With r2SCAN, we obtain for Au$_{3}$AgCa$_{4}$ in #139 a stiffness coefficient c$_{11}$ of 81.0 GPa, a stiffness coefficient c$_{12}$ of 33.7 GPa, a stiffness coefficient c$_{13}$ of 40.2 GPa, a stiffness coefficient c$_{33}$ of 75.0 GPa, a stiffness coefficient c$_{44}$ of 22.0 GPa and a stiffness coefficient c$_{66}$ of 17.8 GPa.